Simulation summary

Crystal, Space group, System, Theory, Remark, Electron effective mass [m_0], lab value
In2GaBNP3, P1, -, DFT-PBEsol, doubtful: the gap is so narrow that the bands may be inverted, 0.22, -
tetragonal scheelite BiVO4, I4_1/a, uniaxial strain ε = -1% along [001], hybrid DFT (HSE06), -, 1.08, -
Cd2Pb2SeTe3, Amm2, -, DFT-PBEsol, -, 0.26, -
LiLa2AgO2S2, P-4m2, -, DFT (r2SCAN), -, 0.43, -
cesium potassium calcium antimonide (CsKCa2Sb2), P4mm, -, DFT-PBEsol, -, 0.60, -
Sr3Y2Cu2O5Se2, I4/mmm, keeping the Sr3Sc2Cu2O5Se2 lattice, DFT (r2SCAN), -, 0.30, -
Ag3SO3F3, R3, -, DFT (r2SCAN), -, 0.78, -
LiNbO2, P63/mmc, -, hybrid DFT (HSE06), -, 1.67, -
β-GaS, -, +4.5% shear deformation between [11-20] and [1-100], r2SCAN+D3(BJ), -, 0.45, -
AgCN, R3m, -, vdW-DF-C09, -, 0.54, -
4H-SiC, P63mc, +3% shear strain between [1-100] and [11-20], BLYP, -, 0.36, "unstrained SiC (4H, P63mc): electron mass 0.36 m_e (300 K)"
Li2MgZrSeS3, Pm, -, DFT-PBEsol, -, 0.36, -
indium hafnium oxide (In2Hf2O7), C2/m, keeping the Ga2Hf2O7 lattice, r2SCAN+rVV10, -, 0.40, -
CdSnZn2Te4, I-4, -, LMBJ, -, 0.27, -
SnH3BCl5NSi, P2_1/m, -, rVV10, -, 0.66, -
BaZrS4, C2/c, -, DFT-PBEsol, -, 1.84, -
Si2H6O2S, Cmcm, -, MGGAC, doubtful, 1.09, -
calcium bismuth oxide (CaBi2O6), P-31m, (10-10) in-plane biaxial strain of -0.5%, hybrid DFT (HSE06), -, 0.37, -
barium lead sulfide (Ba3PbS4), P4/mmm, -, WC, -, 0.25, -
MgAlInS2Te2, C2, -, mBJ, doubtful, 0.34, -
C10F8, P21/c, -, r2SCAN+D3(BJ), doubtful, 7.22, -
Ba2PbS3, P-3m1, -, GLLB-SC, -, 0.45, -
lanthanum bismuth molybdenum nitride (LaBi3Mo4N12), C2, -, DFT-PBEsol, -, 1.03, -
Mg2AsN3, Cmce, -, DFT-PBEsol, -, 0.24, -